First-principles data

With rev-vdW-DF2 on r²SCAN+rVV10 geometries, we obtain for the reaction Zn-O + H2 → Zn-H + H-O of one molecule with one Zn-O bond in non-crystalline ZnSnO3 (at one 2.07 Å bond chosen for a low-energy saddle point, where the Zn under attack has 4 O neighbours and the leaving O has 3 Zn and 1 Sn, its other bonds lying at 97°, 111° and 125° to this one) (remark: barely checked against measurements; a learned potential made the glass; other bonds change too; probably about 0.2 eV too low, to judge by coupled cluster on molecules; the search is unsure in glasses with a metal; reducing the cations instead may be far more favourable) an activation barrier (from the molecule's lowest state beside the bond) of 0.31 eV. Calculations on the second transition state in the aqueous cleavage of the Si-N bond of Si(NH2)F2-N(SiH3)2 (a cluster model of silicon nitride) by HF2⁻ with NH4⁺ (3 further explicit waters, etchant at 1 mol/L, its parts already together, associative path; at this point: H transfer) with ωB97M-V/SMD//B3LYP-D4 yield a Si-N Wiberg bond order (bond to the leaving group) of 0.75, an intrinsic atomic orbital charge on the central Si of 1.92 e and an intrinsic atomic orbital charge on the leaving N of -1.32 e.